Calculated properties

## ZrAg2Sn (space group Fm-3m)
rVV10 results
calculated band gap: 0.00 eV

## (100) TaPtNiCu surface (space group I-4m2), 7.5 Å thick
GGA-PBEsol results
calculated band gap: 0.00 eV